compound, system, method, remark, initial-state gallium 1s core-electron binding energy minus its mean value in the film without defects [eV], "initial-state contribution to the Ga 1s binding energy shift, referenced to the same atom with no defect present [eV]"
a-InGaO (In:Ga = 1:2), "Ga atom (bonded to 4 O; 3.25 Å from the defect) at an O vacancy holding one H (charge +1; as H on metal; the missing O was bonded to 3 Ga; nearest metals Ga at 1.9 Å, Ga at 2.3 Å, Ga at 2.7 Å, Ga at 2.9 Å and Ga at 2.9 Å)", r2SCAN, "not checked against measurements; a learned potential made the glass; without the cell's charged background, about 0.2 eV higher per unit of positive charge; with the core hole its sign may differ", -0.33, 0.03
amorphous Ga2O3, "Ga atom (bonded to 4 O; 3.25 Å from the defect) at interstitial H (charge +1; as a hydroxyl; nearest metals Ga at 2.4 Å, Ga at 2.5 Å, Ga at 3.0 Å, Ga at 3.1 Å and Ga at 3.2 Å)", r2SCAN, "not checked against measurements; a learned potential made the glass; without the cell's charged background, about 0.2 eV higher per unit of positive charge; with the core hole its sign may differ", 0.55, 0.12
"amorphous mixed oxide of indium, gallium and zinc in the atomic proportions 1:4:1", "Ga atom (bonded to 4 O; 3.89 Å from the defect) at an O vacancy holding one H (charge +1; as H on metal; the missing O was bonded to 2 Ga; nearest metals Ga at 1.8 Å, Ga at 2.4 Å, Zn at 2.7 Å, Ga at 2.9 Å and Zn at 3.0 Å)", r2SCAN, "not checked against measurements; a learned potential made the glass; without the cell's charged background, about 0.2 eV higher per unit of positive charge; with the core hole its sign may differ", 0.01, 0.04
a-GaZnO (Ga:Zn = 2:1), "Ga atom (neighbours O at 1.83, 1.88 and 1.90 Å; H at 1.56 Å; nearest metal Ga at 3.00 Å; 1.56 Å from the defect) at interstitial H (charge -1; as H on metal; nearest metals Ga at 1.6 Å, Ga at 2.7 Å, Zn at 3.0 Å, Zn at 3.0 Å and Ga at 3.1 Å)", r2SCAN, "not checked against measurements; a learned potential made the glass; usually not the lowest form at this charge; without the cell's charged background, about 0.2 eV higher per unit of positive charge; with the core hole its sign may differ", -0.40, -0.18
a-GaZnO (Ga:Zn = 1:1), "Ga atom (bonded to 5 O; 3.33 Å from the defect) at an O vacancy with one H 2.5 Å away (charge -1; as H on metal; the missing O was bonded to 1 Ga and 2 Zn; the metals nearest to the vacant site are Ga at 1.6 Å, Zn at 1.7 Å, Zn at 2.2 Å, Ga at 2.9 Å and Ga at 3.3 Å)", r2SCAN, "not checked against measurements; a learned potential made the glass; metals trap two of the electrons; without the cell's charged background, about 0.2 eV higher per unit of positive charge; with the core hole its sign may differ", -0.13, 0.01